Computed values

Task: estimate the GLLB-SC result for the (010) surface of BeZnSTe (Cm) (5.8 Å film).
Answer: computed energy band gap 3.02 eV